{"compound": "clean (0001) facet of Ru", "system": "reaction RuO4 → RuO3* + O* at a full inhibitor layer of ethanethiol (bound by EtSH → C2H5S* + ½ H2; 6.3 per nm²), A = 1.57 nm², P = 10 Pa", "method": "transition-state theory on rev-vdW-DF2//r2SCAN+rVV10", "remark": "not checked against measurements; each molecule is taken to wait as the bound ion; from a constrained structure, not a true saddle; the adsorbed precursor is ionized, so this holds only at about one per cell; the inhibitors move aside, over an unknown barrier; the rate leaves out the wait in a deeper state, so may be far too fast; the top may be a constrained point on the way into the layer; with estimated vibrations", "Arrhenius Ea of the reaction from the adsorbed state at 250 °C [eV]": 1.05, "log10 k_fwd (k_fwd in s⁻¹, adsorbed reactant) at 250 °C": 1.6}
{"compound": "a-Ta2O5 slab with 4.7 surface OH per nm²", "system": "reaction O-H* + MoF6 → O-MoF5* + HF, A = 1.27 nm², P = 10 Pa", "method": "transition-state theory on optB88-vdW//r2SCAN+rVV10", "remark": "r2SCAN+rVV10 missed its lab check on sticking probabilities; a lower path may exist; a proton moves first, over the path's highest saddle; includes a surface proton's move; one patch of a glass that a learned potential made; other bonds change too; the slab has a lower form", "Arrhenius Ea of the reaction from the adsorbed state at 250 °C [eV]": 0.05, "log10 k_fwd (k_fwd in s⁻¹, adsorbed reactant) at 250 °C": 12.6}
{"compound": "amorphous Si3N4 with 4.3 NH2 and 4.3 NH per 100 Å² of surface", "system": "reaction N-H* + MoCl5 → N-MoCl4* + HCl at a full inhibitor layer of HCOOH (bound by HCOOH + NH2* → CHO2* + NH3; 4.3 per nm²), A = 1.16 nm², P = 10 Pa", "method": "transition-state theory on rev-vdW-DF2//r2SCAN+rVV10", "remark": "not checked against measurements; its edge-sharing tetrahedra may be unusually reactive; one patch of a glass that a learned potential made; the slab has a lower form; with estimated vibrations", "Arrhenius Ea of the reaction from the adsorbed state at 400 °C [eV]": 1.18, "log10 k_fwd (k_fwd in s⁻¹, adsorbed reactant) at 400 °C": 4.4, "log10 of the rate constant of the reverse reaction in s⁻¹ at 400 °C": 5.9, "log10 of the fraction of impinging molecules that react at 400 °C": -6.4}
{"compound": "clean (110) facet of Mo", "system": "reaction Mo(NtBu)2(NMe2)2 → Mo(NtBu)2(NMe2)* + NMe2* (Mo(NtBu)2(NMe2)2 = bis(tert-butylimido)bis(dimethylamido)molybdenum) at a full inhibitor layer of butanethiol (bound by BuSH → C4H9S* + ½ H2; 5.9 per nm²), less one molecule per cell,, A = 1.54 nm², P = 10 Pa", "method": "transition-state theory on optB88-vdW//r2SCAN+rVV10", "remark": "not checked against measurements; a structure isn't fully relaxed; a surface atom is drawn up, over an unknown barrier; from a constrained structure, not a true saddle; its electronic state is in doubt; with estimated vibrations", "Arrhenius Ea of the reaction from the adsorbed state at 250 °C [eV]": 5.99, "log10 k_fwd (k_fwd in s⁻¹, adsorbed reactant) at 250 °C": -49.2, "log10 of the fraction of impinging molecules that react at 250 °C": -60.1}
{"compound": "a-HfO2 slab with 6.7 surface OH per nm²", "system": "reaction HfCl4 → HfCl3* + Cl* at a full inhibitor layer of (dimethylamino)trimethylsilane (bound by SiMe3(NMe2) + H* → SiC3H9* + C2H7N; 2.5 per nm²), A = 1.19 nm², P = 10 Pa", "method": "transition-state theory on ωB97M-V//r2SCAN+rVV10", "remark": "not checked against measurements; a higher saddle may lie on the way; from a constrained structure, not a true saddle; one patch of a glass that a learned potential made; with estimated vibrations", "Arrhenius Ea of the reaction from the adsorbed state at 250 °C [eV]": 0.30, "log10 k_fwd (k_fwd in s⁻¹, adsorbed reactant) at 250 °C": 10.5, "log10 of the rate constant of the reverse reaction in s⁻¹ at 250 °C": 8.2, "log10 of the forward rate per site in s⁻¹ at 250 °C, ignoring the reverse reaction": 4.1}
{"compound": "a-SiO2 slab with 4.1 surface OH per nm²", "system": "reaction O-H* + RuO4 → O-RuO3(OH)*, A = 1.45 nm², P = 10 Pa", "method": "transition-state theory on rev-vdW-DF2//r2SCAN+rVV10", "remark": "this method missed its lab check on sticking probabilities; one patch of a glass that a learned potential made; the slab has a lower form", "Arrhenius Ea of the reaction from the adsorbed state at 250 °C [eV]": 1.06, "log10 k_fwd (k_fwd in s⁻¹, adsorbed reactant) at 250 °C": 0.8, "log10 of the rate constant of the reverse reaction in s⁻¹ at 250 °C": 12.4, "log10 of the forward rate per site in s⁻¹ at 250 °C, ignoring the reverse reaction": -6.4}
{"compound": "clean (110) facet of W", "system": "reaction AlEt3 → AlEt2* + Et* (AlEt3 = triethylaluminium) at a full inhibitor layer of (dimethylamino)trimethylsilane (bound by SiMe3(NMe2) → SiC5H14N* + ½ H2; 2.0 per nm²), less one molecule per cell,, A = 1.48 nm², P = 10 Pa", "method": "transition-state theory on r2SCAN+rVV10", "remark": "not checked against measurements; with estimated vibrations", "Arrhenius Ea of the reaction from the adsorbed state at 250 °C [eV]": 0.28, "log10 of the frequency factor for reaction of the adsorbed molecule in s⁻¹ at 250 °C": 13.0, "log10 k_fwd (k_fwd in s⁻¹, adsorbed reactant) at 250 °C": 10.4, "log10 of the rate constant of the reverse reaction in s⁻¹ at 250 °C": 10.2, "log10 of the forward rate per site in s⁻¹ at 250 °C, ignoring the reverse reaction": 4.3}
{"compound": "a-Al2O3 slab with 7.2 surface OH per nm²", "system": "reaction [C4H9O3P]H* + Ru(EtCp)2 → [C4H9O3P]Ru(EtCp)* + EtCpH (Ru(EtCp)2 = bis(ethylcyclopentadienyl)ruthenium) at a full inhibitor layer of butylphosphonic acid (bound by BuPO3H2 + OH* → PC4H10O3* + H2O; 5.4 per nm²), less one molecule per cell,, A = 1.11 nm², P = 10 Pa", "method": "transition-state theory on r2SCAN+rVV10", "remark": "not checked against measurements; one patch of a glass that a learned potential made; the reference layer relaxed to a lower form; the slab has a lower form; with estimated vibrations", "Arrhenius Ea of the reaction from the adsorbed state at 250 °C [eV]": 2.29, "log10 of the frequency factor for reaction of the adsorbed molecule in s⁻¹ at 250 °C": 11.9, "log10 k_fwd (k_fwd in s⁻¹, adsorbed reactant) at 250 °C": -10.2, "log10 of the rate constant of the reverse reaction in s⁻¹ at 250 °C": 5.7, "−kB d ln k_des/d(1/T) of the gaseous product at 250 °C [eV]": 0.64, "base-10 logarithm of the Arrhenius A factor for release of the gaseous product from the surface, in s⁻¹, at 250 °C": 16.9}
{"compound": "clean (111) facet of Cu", "system": "reaction HfCl4 → HfCl3* + Cl* at a full inhibitor layer of trichloro(propyl)silane (bound by Si(nPr)Cl3 → SiC3H7Cl2* + Cl*; 2.0 per nm²), less one molecule per cell,, A = 1.48 nm², P = 10 Pa", "method": "transition-state theory on optB88-vdW//r2SCAN+rVV10", "remark": "not checked against measurements; with estimated vibrations", "Arrhenius Ea of the reaction from the adsorbed state at 250 °C [eV]": 0.49, "log10 k_fwd (k_fwd in s⁻¹, adsorbed reactant) at 250 °C": 8.4, "log10 of the rate constant of the reverse reaction in s⁻¹ at 250 °C": 10.4, "log10 of the forward rate per site in s⁻¹ at 250 °C, ignoring the reverse reaction": 4.1}
{"compound": "bare TiN(100)", "system": "reaction Ru(EtCp)2 → C14H17Ru* + H* (by C-H scission, on the surface's metal atoms; Ru(EtCp)2 = bis(ethylcyclopentadienyl)ruthenium) at a full inhibitor layer of butanethiol (bound by BuSH → C4H9S* + ½ H2; 5.6 per nm²), 1.78 nm² cell, gas at 10 Pa", "method": "transition-state theory on optB88-vdW//r2SCAN+rVV10", "remark": "not checked against measurements; from a constrained structure, not a true saddle; its electronic state is in doubt; the inhibitors move aside, over an unknown barrier; the reference layer relaxed to a lower form; with estimated vibrations", "Arrhenius Ea of the reaction from the adsorbed state at 250 °C [eV]": 3.99, "log10 k_fwd (k_fwd in s⁻¹, adsorbed reactant) at 250 °C": -24.9}